Calculated properties

With LDA, we obtain for wurtzite-structure AlN with 33.3% of its cation sites occupied by Lu ((0001) film, -1% biaxial strain, one Al32Lu16N48 SQS, single-domain) (remark: not checked against measurements) an e33 of 2.03 C m⁻², an e31 of -0.76 C m⁻², an e15 of -0.40 C m⁻² and an e31,eff of a substrate-clamped thin film of -1.92 C m⁻². With r2SCAN+rVV10, we obtain for polar orthorhombic (Pca21) ZrO2 with Lu on 18.8% of the cation sites and compensating vacancies on 4.69% of the O sites (stress-free, one quasi-random Zr26Lu6O61 cell, single domain, axis 1 the long one and 3 along the polarization as counted from fluorite) (remark: not checked against measurements; the polar phase is strongly distorted; functionals disagree widely) an e33 of -0.05 C m⁻².